Calculated properties

amorphous InGaZnO4 of low density (5.24 g/cm³), Zn atom (bonded to 5 O; 2.73 Å from the defect) at interstitial H (charge -1; as H on metal; nearest metals Ga at 1.5 Å, Zn at 2.7 Å, Ga at 2.8 Å, Ga at 3.0 Å and In at 3.0 Å) by HSE06 on r2SCAN geometries (remark: such values missed their lab check; a learned potential made the glass; usually not the lowest form at this charge) → nuclear quadrupole coupling constant C_Q of ⁶⁷Zn -21.5 MHz